First-principles data

Q: What does PBE give for Ag2CuAl (P3m1, #156) (with the lattice vectors of Ag2CuSn)?
A: The mean nearest-neighbour distance is 2.735 Å and the average of the 12 shortest interatomic distances from the Al site is 2.923 Å.